Calculated properties

HF-induced Si–Si bond scission in the silicon model cluster SiH(SiH3)2–SiH3 in the aqueous phase, no additional explicit waters, 1 M etchant, direct pathway without adduct formation by DLPNO-CCSD(T)/CBS//B3LYP-D4 plus ωB97M-V/SMD solvation (remark: this method missed its lab check) => Gibbs free energy barrier at 25 °C (largest rise from the reactants or any preceding minimum) 202.8 kJ mol⁻¹, common logarithm of the transition-state theory (TST) rate per bond per second in 1 molar etchant at 25 °C -22.7
clean Ru(0001), band of the antisymmetric N-C stretch of CH3 bonded to N (mixed with the rock of CH3 bonded to N; one mode per cell) at the reacting site before the step NMe2* + H* → HNMe2 (earlier: HNMe2 dissociates at a bond to H), slab model with a cell area of 1.0 nm² by r2SCAN+rVV10 (remark: not checked against measurements) => out-of-plane IR intensity per cell 0.1 km/mol
single Cd atom on S-deficient freestanding monolayer 1T-PtS2, with a closest pair of S atoms removed from the top and bottom surfaces by rev-vdW-DF2 on r2SCAN+rVV10 geometries (remark: the same calculation in r2SCAN+rVV10 missed its lab check; the empty opening is metastable) => adsorption energy at the most stable site, relative to the isolated atom (positive = bound) 0.89 eV, transition-state energy relative to the isolated atom, for passage through the sheet 0.47 eV, energy at the most stable site relative to an adatom on the pristine sheet -0.78 eV, saddle-point energy for permeation through the sheet, relative to an adatom on the pristine sheet 0.58 eV
W (Im-3m, cubic), ordered alloy with Os substituting for 1 of 16 W atoms, W15Os cell in Pm-3m, no net charge, uniaxial-stress tension in [100], other stress components zero by DFT (PBEsol) => tensile Cauchy stress σ at a strain of 12.5% 26.0 GPa, tensile Cauchy stress σ at a strain of 13.8% 25.4 GPa, tensile Cauchy stress σ at a strain of 15% 24.2 GPa
amorphous indium gallium zinc oxide with an atomic ratio of In:Ga:Zn = 3:1:1, O atom (bonded to 1 In and 2 Ga at 1.85 to 2.16 Å), pristine, quenched model 8 by HSE06 on r2SCAN geometries (remark: such values missed their lab check; a learned potential made the glass) => ¹⁷O QCC (C_Q) 6.57 MHz
reaction Ti(CH3)Cl3(g) + 2 SiHCl3(g) + 4 H2(g) → TiSi2(s) + CH4(g) + 9 HCl(g) by r2SCAN+rVV10//rev-vdW-DF2 (remark: this method missed its lab check, putting depositions too far uphill) => reaction energy (electronic) 6.19 eV, thermodynamic driving force as ΔG of reaction at 200 °C, each gas at 1 bar 4.42 eV, thermodynamic driving force as ΔG of reaction at 300 °C, each gas at 1 bar 4.04 eV, thermodynamic driving force as ΔG of reaction at 400 °C, each gas at 1 bar 3.66 eV
SiH2Cl2* dissociation to SiH2Cl* + Cl* on the Ni/Si termination of NiSi(111), Cl-precovered at 6.9 nm⁻², periodic surface cell of 1.16 square nanometres by optB88-vdW//rev-vdW-DF2 (remark: not checked against measurements; the layer rearranges into a higher form than its reference, and a lower one may exist) => energy change of the surface reaction, each species adsorbed on its own 0.24 eV
zinc-blende GaP (F-43m), O on P's site next to interstitial H, charge +1, spin 1/2, about Cs symmetry, nucleus: P with 4 Ga at 2.34 to 2.36 Å, 2.34 Å from the atom with the most spin by DD-PBE0 on HSE06 geometries (remark: this charge is never the stable one; the isotropic part lacks core polarization) => ³¹P Fermi contact hyperfine constant 37.8 MHz, axial hyperfine parameter b of phosphorus-31 (with A∥ = a + 2b) 12.8 MHz
amorphous indium gallium zinc oxide with an atomic ratio of In:Ga:Zn = 1:3:6, O atom (of a hydroxyl; neighbours Ga at 1.93 Å (which has 4 O), Zn at 2.09 Å (4 O); H at 0.971 Å; 0.97 Å from the defect) at interstitial H (charge +1; as a hydroxyl; nearest metals Ga at 2.5 Å, Zn at 2.6 Å, In at 3.0 Å, Zn at 3.0 Å and Zn at 3.1 Å) by r2SCAN meta-GGA (remark: not checked against measurements; a learned potential made the glass; without the cell's charged background, about 0.2 eV higher per unit of positive charge; with the core hole its sign may differ) => O 1s XPS binding energy shift (initial-state approximation) referenced to the mean of all O sites in the defect-free film 1.41 eV, initial-state O 1s core-level shift (CLS) from the same atom's binding energy in the pristine structure 1.72 eV
C_O accompanied by added H near the interface of an a-SiO2 layer on a-InGaZnO4 (model #2), at a depth of 6.6 Å in amorphous InGaZnO4 from interface 1 by r2SCAN meta-GGA (remark: one site in one model; a metastable level in HSE06; the glass itself may hold the carrier; includes a wider rearrangement of the stack; the same calculation in HSE06 missed its lab check) => +2/+1 trap level above the valence band edge of amorphous InGaZnO4 1.29 eV
non-crystalline Ga-Zn oxide of metal composition Ga:Zn = 1:5, O atom (bonded to 1 Ga and 2 Zn; 3.78 Å from the defect) at an O vacancy with one H 2.5 Å away (charge -1; as H on metal; the missing O was bonded to 1 Ga and 3 Zn; the metals nearest to the vacant site are Ga at 1.6 Å, Zn at 1.6 Å, Zn at 1.7 Å, Zn at 2.5 Å and Ga at 3.2 Å) by HSE06 on r2SCAN geometries (remark: such values missed their lab check; a learned potential made the glass; metals trap two of the electrons, and in HSE06 such forms are almost never as stable as charge +1) => ¹⁷O QCC (C_Q) 5.51 MHz
diamond (C), substitutional molybdenum atom (Mo(C)), charge +1, spin 1/2, about C2v symmetry, nucleus: C with 4 C at 1.52 to 1.55 Å, 3.97 Å from the atom with the most spin, mean of 4 alike by r2SCAN on HSE06 geometries => net spin within the atom's Voronoi cell 0.002 electrons
gas-phase conversion of WCl2F3 to WClF4 via protonolysis by HF with release of HCl by transition-state theory with Eckart tunneling on ωB97M-V//ωB97X-D3(BJ) (remark: this method missed its lab check on rates; overstated, as the saddle lies below the reactants; strong spin-orbit coupling is left out) => log10 per-collision reaction probability (HPL, 100 °C) -1.8, log10 per-collision reaction probability (HPL, 200 °C) -2.4, log10 per-collision reaction probability (HPL, 300 °C) -2.7, log10 per-collision reaction probability (HPL, 400 °C) -3.0
3C-SiC (F-43m) with Pb on 3.12% of the Si sites (1.5×10²¹ cm⁻³), periodic array of neutral dopants, at the undoped r2SCAN lattice, no spin-orbit coupling by LAK on r2SCAN geometries (remark: the same calculation in HSE06 missed its lab check) => computed doped-minus-undoped band gap difference using the host-like band edges -0.023 eV
surface-hydroxylated α-Al2O3(1-102) with both non-bridging (4.1 nm⁻²) and bridging (4.1 nm⁻²) OH, band of the rock of CH3 bonded to Si (mixed with the antisymmetric Si-C stretch of CH3 bonded to Si; the 2nd highest in wavenumber of 3 such; 2 modes per cell) at the reacting site after the step O-H* + SiMe3(NMe2) → O-SiMe3* + HNMe2, slab model with a cell area of 1.2 nm² by r2SCAN+rVV10 (remark: the product may have lower forms) => fraction of the band's vibrational character from the assigned motion 57 %
amorphous indium gallium zinc oxide with an atomic ratio of In:Ga:Zn = 2:1:3, O atom (bonded to 1 In, 1 Ga and 2 Zn at 1.93 to 2.13 Å), pristine, quenched model 3 by HSE06 on r2SCAN geometries (remark: such values missed their lab check; a learned potential made the glass) => ¹⁷O QCC (C_Q) 1.90 MHz